Computed values

Task: estimate the HISS result for SrMgAg2 (R-3m).
Answer: wavenumber of the lowest-lying optical phonon at the Brillouin zone centre (negative if imaginary) 78.92 cm-1